DFT results

| formula | space group | functional | result |
|---|---|---|---|
| ScPt2Cu | I4/mmm | r2SCAN | electric field gradient V_zz at Pt 25.2 ×10²¹ V/m²; (V_xx − V_yy)/V_zz at the Pt site 0.00 |
| trigonal Pt2Zn2Ga | No. 164 | r2SCAN | electric field gradient V_zz at Pt -6.88 ×10²¹ V/m²; (V_xx − V_yy)/V_zz at the Pt site 0.00 |
| hexagonal Y3PtGa5 | No. 189 | r2SCAN | electric field gradient V_zz at Pt 0.90 ×10²¹ V/m²; (V_xx − V_yy)/V_zz at the Pt site 0.00 |
| tetragonal Ta2RuAu | No. 139 | r2SCAN | electric field gradient V_zz at Ta 5.11 ×10²¹ V/m²; size of the Ta NMR quadrupolar coupling C_Q 392 MHz; maximum tantalum nuclear quadrupole resonance (NQR) frequency 84.0 MHz |
| AuGaS2 | R-3m | r2SCAN | electric field gradient V_zz at Au -48.2 ×10²¹ V/m²; (V_xx − V_yy)/V_zz at the Au site 0.00; size of the Au NMR quadrupolar coupling C_Q 637 MHz; maximum gold nuclear quadrupole resonance (NQR) frequency 319 MHz |
| rhombohedral RuRh2IrGa4 | No. 166 | r2SCAN | electric field gradient V_zz at Ir 2.62 ×10²¹ V/m²; (V_xx − V_yy)/V_zz at the Ir site 0.00; size of the Ir NMR quadrupolar coupling C_Q 51.7 MHz; maximum iridium nuclear quadrupole resonance (NQR) frequency 25.9 MHz |
| orthorhombic SmOs2B2 | No. 70 | r2SCAN | electric field gradient V_zz at Os 32.6 ×10²¹ V/m²; (V_xx − V_yy)/V_zz at the Os site 0.60; size of the Os NMR quadrupolar coupling C_Q 678 MHz; maximum osmium nuclear quadrupole resonance (NQR) frequency 359 MHz |
| MnNiPdAu | I-4m2 | r2SCAN | electric field gradient V_zz at Au 5.24 ×10²¹ V/m²; (V_xx − V_yy)/V_zz at the Au site 0.00; size of the Au NMR quadrupolar coupling C_Q 69.4 MHz; maximum gold nuclear quadrupole resonance (NQR) frequency 34.7 MHz |
| monoclinic Tl2OsCl4F2 | No. 12 | r2SCAN+rVV10 | electric field gradient V_zz at Os 22.4 ×10²¹ V/m²; (V_xx − V_yy)/V_zz at the Os site 0.02; size of the Os NMR quadrupolar coupling C_Q 467 MHz; maximum osmium nuclear quadrupole resonance (NQR) frequency 233 MHz |
| tetragonal Ba2CaAu2 | No. 127 | r2SCAN | electric field gradient V_zz at Au -9.34 ×10²¹ V/m²; (V_xx − V_yy)/V_zz at the Au site 0.42; size of the Au NMR quadrupolar coupling C_Q 124 MHz; maximum gold nuclear quadrupole resonance (NQR) frequency 63.6 MHz |
| tetragonal ZrNbAu | No. 129 | r2SCAN | electric field gradient V_zz at Au -16.6 ×10²¹ V/m²; (V_xx − V_yy)/V_zz at the Au site 0.00; size of the Au NMR quadrupolar coupling C_Q 219 MHz; maximum gold nuclear quadrupole resonance (NQR) frequency 110 MHz |
| monoclinic PtAgSb6 | No. 12 | r2SCAN+rVV10 | electric field gradient V_zz at Pt 2.76 ×10²¹ V/m²; (V_xx − V_yy)/V_zz at the Pt site 0.54; (V_xx − V_yy)/V_zz at the Ag site 0.16 |
| triclinic Li2OsO4 | No. 2 | r2SCAN | electric field gradient V_zz at Os 22.6 ×10²¹ V/m²; (V_xx − V_yy)/V_zz at the Os site 0.78; size of the Os NMR quadrupolar coupling C_Q 469 MHz; maximum osmium nuclear quadrupole resonance (NQR) frequency 257 MHz |
| triclinic Ag2ZnAuF6 | No. 2 | r2SCAN | electric field gradient V_zz at Au -6.75 ×10²¹ V/m²; (V_xx − V_yy)/V_zz at the Au site 0.23; size of the Au NMR quadrupolar coupling C_Q 89.3 MHz; maximum gold nuclear quadrupole resonance (NQR) frequency 45.0 MHz |
| tetragonal UIrSi3 | No. 107 | r2SCAN | electric field gradient V_zz at Ir -7.68 ×10²¹ V/m²; (V_xx − V_yy)/V_zz at the Ir site 0.09; size of the Ir NMR quadrupolar coupling C_Q 151 MHz; maximum iridium nuclear quadrupole resonance (NQR) frequency 75.8 MHz |
| tetragonal Sc2AuZn | No. 123 | r2SCAN | electric field gradient V_zz at Au 12.9 ×10²¹ V/m²; (V_xx − V_yy)/V_zz at the Au site 0.00 |